Simulation summary

Within PBEsol on HSE06 geometries, substitutional C on the O site adjacent to a vacant O site in monoclinic ZrO2 (charge +1, spin 1/2, on the O site with 4 Zr at a mean 2.21 Å and the O site with 3 Zr at a mean 2.09 Å, about C1 symmetry, nucleus: Zr with 5 O at 2.05 to 2.18 Å and 1 C at 2.18 Å, 2.18 Å from the atom with the most spin) (remark: this charge is never the stable one; the isotropic part is numerically unsure by about 3 MHz; the isotropic part lacks core polarization) is found to have an isotropic component of the ⁹¹Zr hyperfine tensor of -12.5 MHz. F on O's site next to a vacancy of O in HfZrO4 (Pc) (polar orthorhombic phase, Hf and Zr in alternate (001) planes, charge 0, spin 1/2, on the O site with 2 Hf and 1 Zr at a mean 2.11 Å and the O site with 2 Hf and 2 Zr at a mean 2.19 Å, about C1 symmetry, nucleus: Zr with 6 O at 2.05 to 2.27 Å, 3.53 Å from the atom with the most spin) was studied in r²SCAN on HSE06 geometries (remark: hardly checked against measurements for such a metal; much of the isotropic part may be the PAW potential's error; the isotropic part is numerically unsure by about 3 MHz; the orbital term is left out, and may be large; the isotropic part lacks core polarization; in a test radical the isotropic part was over 25% off the all-electron value), where its isotropic component of the ⁹¹Zr hyperfine tensor equals -20.4 MHz.